First-principles data

HfSnSe4 (C2/m), nanosheet, layer count 1 / LDA / calculated band gap 0.50 eV
In2NAs (P3m1) / PET-OMat-S (machine-learned potential) / energy of formation 0.12 eV/atom
fcc palladium(001), slab thickness = 17.4 Å / PW91 / density of states within about 0.2 eV of the Fermi level 2.132 states/eV per atom
ordered In0.5Ga0.5As0.5Sb0.5 (R3m) / PBE / energy of formation -0.13 eV/atom